* Au4 Cd2 Na1 (space group #139): r2SCAN magnetic moment 0.00 μB/atom
* Ca1 Cu1 F1 Se1 (space group #129): r2SCAN magnetic moment 0.00 μB/atom
* Li7 O6 Ta1 (space group #146): r2SCAN magnetic moment 0.00 μB/atom
* Ce4 Ga16 Ni3 (space group #123): r2SCAN magnetic moment 0.00 μB/atom
* Si6 Y5 (space group #65): r2SCAN magnetic moment 0.00 μB/atom
* Au1 Ba3 In1 (space group #69): r2SCAN magnetic moment 0.00 μB/atom
* Hf1 Ti2 (space group #191): r2SCAN magnetic moment 0.00 μB/atom
* ordered Sc₃.₅In₁.₅N (space group #139): r2SCAN magnetic moment 0.00 μB/atom
* B2 W₀.₅Mo₀.₅ (space group #221): r2SCAN magnetic moment 0.00 μB/atom
* Ca1 Ga4 Mg8 (space group #139): r2SCAN+rVV10 magnetic moment 0.00 μB/atom
* As2 Ce3 S1 (space group #71): r2SCAN (remark: the magnetic order is undecided) magnetic moment 0.00 μB/atom
* Mn5O8 (space group C2/m): r2SCAN+U+rVV10 magnetic moment 0.00 μB/atom
* K1 Te2 Y1 (space group #166): r2SCAN+rVV10 magnetic moment 0.00 μB/atom
* O4 Sm2 Sr1 (space group #227): HSE06 (remark: 4f moments left out) magnetic moment 0.00 μB/atom
* Ca1 Te4 Y2 (space group #10): r2SCANh magnetic moment 0.00 μB/atom
* Sc3Zn2Al (space group Cmmm): r2SCAN magnetic moment 0.00 μB/atom